low-density a-InGaZnO4 (ρ = 5.53 g/cm³), O atom (bonded to 3 In and 1 Zn at 1.91 to 2.52 Å), defect-free quenched configuration #6
functional: LAK on r2SCAN geometries
remark: such values missed their lab check; a learned potential made the glass
¹⁷O quadrupole coupling constant (C_Q): 3.57 MHz